First-principles data

At the DFT-r2SCAN level, trigonal Si2CGe(11-20) surface in P3m1, #156 (3.4 Å film) shows a surface energy of 0.4 J m⁻². At the DFT-PBE level, corundum-type V2O3(0001) surface in R-3c, #167 (4.8 Å film) shows a surface energy of 1.4 J m⁻². According to MACE-MPA-0 (machine-learned potential), tetragonal Ce2BiO2(101) surface in I4/mmm, #139 (7.6 Å film) has a surface energy of 0.7 J m⁻². According to DFT-r2SCAN, monoclinic Li2SO4(001) surface (7.9 Å film) has a surface energy of 0.3 J m⁻².